Calculated properties

CsLi2Tl2ScF8 in P-3m1 by r2SCAN meta-GGA -> high-frequency dielectric constant ε∞ 2.62, lowest optical phonon frequency at Γ -14 cm^-1, ω_max(Γ) with LO–TO splitting 613 cm^-1
Ag3PS4 in Cm, (10-1) slab by r²SCAN+rVV10 -> γ_surf 0.48 J m⁻²
MgAs2 in I4122 by TASK -> computed difference between the minimum direct gap and the fundamental gap with the TASK functional 0.00 eV
In4SbTe3 in Pm-3m by r²SCAN+rVV10 -> volume 29.0 Å^3/atom
CaUF6 in P31m by r²SCAN+U -> bulk elastic modulus 95 GPa
ZnWN2 in R3m by HSE06 hybrid DFT -> enthalpy of formation -0.32 eV/atom
hexagonal BaTiO3 in P63/mmc, (10-12) surface by r2SCAN meta-GGA -> γ_surf 1.30 J m⁻²
ScNb5C6 in C2/m, spin-orbit: if heavy by isotropic Eliashberg theory in r²SCAN -> isotropic Eliashberg Tc (r2SCAN, SOC-corrected where applicable) 7.9 K